Rh$_{2}$AgSn$_{2}$ in P4/mbm, tetragonal by r²SCAN+D3(BJ)-ATM → DOS near E$_{F}$ (about ±0.2 eV) 0.342 states/eV per atom
Zr$_{2}$TiN$_{2}$ in C2/m, monoclinic, (001) surface plane, 11.3 Å thin film by optB88-vdW → DOS near E$_{F}$ (about ±0.2 eV) 0.581 states/eV per atom
BaPdGeSi₂ in #107 by optPBE-vdW → DOS near E$_{F}$ (about ±0.2 eV) 0.369 states/eV per atom
Sc$_{2}$C in P$\bar{3}$m1, trigonal by PBEsol → DOS near E$_{F}$ (about ±0.2 eV) 0.912 states/eV per atom, mean Fermi speed 2.117 10⁵ m/s